First-principles data

GaP(110) [F-43m]/ZnSe(110) [F-43m] stack by r2SCAN+rVV10 => interface separation energy 1.50 J/m^2, d<sub>min</sub> (film–substrate) 2.33 Å, interface dipole barrier 0.0635 eV
KCl(100) [Fm-3m] grown on CaPtO<sub>3</sub>(011) [Cmcm] by r2SCAN+rVV10 with HSE06 band edges => valence band offset ΔE<sub>v</sub> (positive if lower in CaPtO<sub>3</sub>) -1.56 eV, conduction band offset ΔE<sub>c</sub> (positive if lower in CaPtO<sub>3</sub>) 1.92 eV
bilayer MgI<sub>2</sub> by r2SCAN+rVV10 (remark: this method failed a lab check: normal stiffness) => normal stiffness per unit area 32.5 GPa/nm
AgTaO<sub>3</sub>/CaSnO<sub>3</sub> on GdScO<sub>3</sub>(001) by a dielectric-dependent hybrid+SOC (remark: this method failed a lab check: barrier for electrons) => conduction band offset ΔE<sub>c</sub> (positive if lower in AgTaO<sub>3</sub>) 0.352 eV
Al<sub>2</sub>O<sub>3</sub>(01-12) [R-3c]/SrSb<sub>2</sub>O<sub>6</sub>(10-11) [P-31m] stack by r2SCAN+rVV10 => interface separation energy 1.70 J/m^2, d<sub>min</sub> (film–substrate) 1.81 Å, interface dipole barrier -0.0740 eV
TiO<sub>2</sub> on GaN by r2SCAN with hybrid band edges (remark: a learned potential made the glass) => valence band offset ΔE<sub>v</sub> (positive if lower in TiO<sub>2</sub>) 0.924 eV; vs experiment: the interface of GaN with TiO2: valence band offset 0.09 eV (GaN's edge is the higher, oxidised Ti film, XPS)
LaMg<sub>3</sub>(100) [Fm-3m]/CaO(100) [Fm-3m] stack, coincidence cell 2 by r2SCAN+rVV10 (remark: this method failed a lab check: work of separation) => interface separation energy 0.705 J/m^2
Au(111) [Fm-3m]/WSe<sub>2</sub>(0001) [P6<sub>3</sub>/mmc] stack by r2SCAN+rVV10 (remark: this method failed a lab check: work of separation) => interface separation energy 0.649 J/m^2
CuGa<sub>2</sub>La<sub>2</sub>NaO<sub>12</sub>Ta<sub>2</sub>(001) slab [P4<sub>2</sub>/n] by DFT-r2SCAN => surface energy per unit area 1.2 J/m^2
Hf<sub>3</sub>AlN(001) [Cmcm]/C(100) [Fd-3m] stack, coincidence cell 3 by r2SCAN+rVV10 => d<sub>min</sub> (film–substrate) 2.02 Å
PbI<sub>2</sub>(0001) [P6<sub>3</sub>mc] [4H polytype] grown on BN(0001) [P6<sub>3</sub>/mmc] by r2SCAN+rVV10 with HSE06 band edges => valence band offset ΔE<sub>v</sub> (positive if lower in BN) 0.269 eV, conduction band offset ΔE<sub>c</sub> (positive if lower in BN) -3.05 eV
GaSb<sub>0.875</sub>As<sub>0.125</sub>/AlAs on In<sub>0.41</sub>Al<sub>0.59</sub>As(001) by HSE06+SOC => conduction band offset ΔE<sub>c</sub> (positive if lower in GaSb0.875As0.125) -0.257 eV, valence band offset ΔE<sub>v</sub> (positive if lower in AlAs) 1.30 eV, calculated band gap E<sub>g</sub> of GaSb0.875As0.125 0.675 eV, calculated band gap E<sub>g</sub> of AlAs 1.71 eV